crystal	space group	case	theory	remark	result	experimental value
Ag2BrCl3	Pm	sheet, 3 layers	r²SCAN+D4	-	cleavage energy 0.24 J/m2	-
tetragonal NbMo$_{7}$	P4/mmm	substitutional vanadium impurity at the Mo site (site 1 of 4), 1 in 28	GGA-PBEsol	-	electronic density of states near the Fermi level (within about 0.4 eV) 0.527 states/eV per atom	-
HfSe3	P21/m	-	optB86b-vdW	-	calculated largest eigenvalue gap in the neighborhood of the Fermi level 0.289 eV; calculated energy gap between occupied and unoccupied states 0.289 eV	optical gap 1.02 eV (ZrSe3 type, diffuse reflectance spectroscopy)
Cu2ZnSnS4	I-4	Au substituting for Cu (site 2 of 2), 1 in 8	PBE0-1/3	doubtful	calculated largest eigenvalue gap in the neighborhood of the Fermi level 2.518 eV	-
orthorhombic Sr$_{8}$MgIn$_{2}$	Immm	(001) surface plane, 16.1 Å film	r²SCAN	-	electron work function 2.88 eV	-
hexagonal BaCaAs$_{2}$	P$\bar{6}$m2	(11$\bar{2}$0) surface plane, 14.2 Å film	r²SCAN	-	mean NN distance 2.823 Å; slab thickness d between the centres of the outermost atoms 12.04 Å; shortest nearest-neighbor distance 2.530 Å	-
YRh3P	I4mm	(100) surface, 3.9 Å film	r²SCAN	-	mean NN distance 2.329 Å; slab thickness d between the centres of the outermost atoms 2.119 Å; shortest nearest-neighbor distance 2.219 Å	-
cubic potassium hexabromorhenate	-	-	GGA-PBEsol	not the ground state	theoretical density 4.492 g/cc; mean NN distance 2.757 Å; a 10.32 Å; mean K–neighbor distance (12 nearest neighbors) 3.650 Å	density 4.4 g/cm³ (J1_1 type, X-ray density), a = 10.387 Å (K2PtCl6 type, X-ray powder diffraction)
NbK2RbO4	I-42m	-	GGA-PBEsol	-	low-frequency dielectric constant 6.2	-
monoclinic TlNi$_{3}$O$_{6}$	C2/m	(010) surface plane, 16.9 Å film	HSE06	doubtful: it includes the strain energy of another functional's geometry	E$_{surf}$ -0.03 J/m2	-
tetragonal WCo$_{2}$Ni	I4/mmm	-	EAM (force field)	doubtful: it relaxed to a cell whose proportions differ from the given one's by over 8%	lowest zone-centre optic mode frequency (negative when imaginary) 126.6 cm⁻¹	-
cubic nickel (Ni)	Fm$\bar{3}$m	Pb at a substitutional site (Pb$_\text{Ni}$), 1 in 27	HSE06	doubtful: it includes the strain energy of another functional's geometry	energy of substitution -0.16 eV	-
tetragonal Ba$_{2}$ScO$_{4}$	I4/mmm	(100) surface plane, 6.2 Å film	GGA-PBEsol	-	E$_{surf}$ 0.83 J/m2	-
monoclinic Cd$_{2}$Zn$_{2}$TeS$_{3}$	Cm	-	PET-MAD-S 1.6+D3(BJ) (machine-learned potential)	-	Voigt–Reuss–Hill shear modulus 20.07 GPa; E$_{VRH}$ 54.10 GPa; largest normal-mode wavenumber at the simulation cell's Brillouin-zone center 323.5 cm⁻¹; energy of mixing ΔE$_{mix}$ (reference states: CdZnTe$_{2}$ and CdZnS$_{2}$, both in space group P3m1) 42.16 meV per atom; Voigt-Reuss-Hill Poisson ratio ν$_{VRH}$ 0.347; longitudinal wave speed c$_{L}$ in a polycrystal 4.150 km/s	-
rhombohedral CdAt$_{2}$	R$\bar{3}$m	two-dimensional (2D) nanosheet, 2 layers	TASK	-	valence band maximum below the vacuum level 6.13 eV	-
monoclinic MgSc$_{6}$HfN$_{8}$	C2/m	neutral Sc monovacancy (V$_\text{Sc}$) (site 1 of 3), 48-atom cell	r²SCAN	-	average outward breathing displacement of the defect's nearest neighbours 0.141 Å; max. displacement of host atoms 0.155 Å	-
tetragonal Co$_{2}$NiAl	I$\bar{4}$m2	(100) surface plane, 9.1 Å film	LDA	-	electronic density of states near the Fermi level (within about 0.2 eV) 1.166 states/eV per atom; electron spin polarization in an energy window around E$_{F}$ -54.60 %; largest atomic spin magnetic moment 1.641 μ_B	-
cubic VCo$_{3}$	Pm$\bar{3}$m	substitutional Ga impurity at the Co site (Ga$_\text{Co}$), 1 in 24	r²SCAN+rVV10	-	electronic density of states near the Fermi level (within about 0.4 eV) 0.768 states/eV per atom	-
monoclinic In$_{3}$Ga$_{3}$Se$_{4}$Te$_{2}$	Cm	-	rev-vdW-DF2	-	E$_{form}$ -0.42 eV per atom	-
V4W5	I4/mmm	-	HSE06	doubtful: it includes the strain energy of another functional's geometry	E$_{form}$ -0.09 eV per atom	-
Ti4Nb3	P21/m	neutral Ti vacancy (site 2 of 4), 28-atom cell, Nb-rich	r²SCAN	-	formation energy E$_{f}$ 1.68 eV	-
orthorhombic CaIrIn$_{4}$	Pmma	(001) surface plane, 14.9 Å film	LDA	doubtful	electronic density of states near the Fermi level (within about 0.2 eV) 0.499 states/eV per atom	-
LaPd2O4	I41/a	neutral La vacancy, 28-atom cell	HSE06	-	electronic density of states near the Fermi level (within about 0.4 eV) 0.410 states/eV per atom	-
trigonal ZrPd$_{2}$O$_{6}$	P$\bar{3}$1m	(11$\bar{2}$0) surface plane, 10.2 Å film	AM05	doubtful: it includes the strain energy of another functional's geometry	E$_{surf}$ 1.59 J/m2	-
tetragonal Ti$_{2}$IrSi$_{2}$	P4/mbm	substitutional Co impurity at the Ir site (Co$_\text{Ir}$), 1 in 8	BLYP	-	electronic density of states near the Fermi level (within about 0.4 eV) 0.567 states/eV per atom	-
rhombohedral In$_{4}$Al$_{3}$P$_{6}$As	R3m	substitutional Ge impurity at the In site (Ge$_\text{In}$) (site 1 of 4), 1 in 12	GGA-PBEsol	doubtful	total spin magnetic moment of the cell 0.260 μ_B; largest atomic spin magnetic moment 0.035 μ_B	-
rhombohedral Ag$_{2}$Cu$_{2}$In	R$\bar{3}$m	-	LDA	doubtful: it includes the strain energy of another functional's geometry	E$_{form}$ 0.21 eV per atom	-
orthorhombic BaRu$_{2}$Ge$_{2}$	Fddd	(100) surface plane, 7.9 Å film	r²SCAN	-	electron work function 3.67 eV	-
monoclinic Cd$_{2}$ZnS$_{2}$Te	Cm	-	BEEF-vdW	-	calculated band gap 0.58 eV	-
Heusler CeCu2In(110)	-	slab thickness = 9.4 Å	GGA-PBEsol	-	magnetization M 0.10 μ_B/atom	-
Ba2TaS2Se2	I4/mmm	(001) surface, 16.1 Å film	GGA-PBEsol	-	electronic density of states near the Fermi level (within about 0.2 eV) 0.491 states/eV per atom	-
Y2RuIn3	P63/mmc	neutral In-on-Ru antisite, 36-atom cell, from the pure elements	WC	doubtful: it includes the strain energy of another functional's geometry	formation energy E$_{f}$ -0.01 eV	-